DFT results

- ZrO2 (Pca2₁) doped with Ge at 6.25% of the cation sublattice, (001) film under -2% biaxial strain, one quasirandom Zr30Ge2O64 supercell, lowest of the unconstrained polarization-reversal paths found, 32 f.u. reversed: HSE06 on r²SCAN+rVV10 geometries theoretical band-gap energy (at the transition state) 5.54 eV
- Y-doped layered hexagonal GaN (33.3% of cation sites, layers held flat), lattice-matched in plane to wurtzite (0001), biaxially strained by -3%, one SQS supercell (Ga32Y16N48): r2SCAN (remark: the same calculation in HSE06 missed its lab check) theoretical band-gap energy (counting any defect levels) 1.62 eV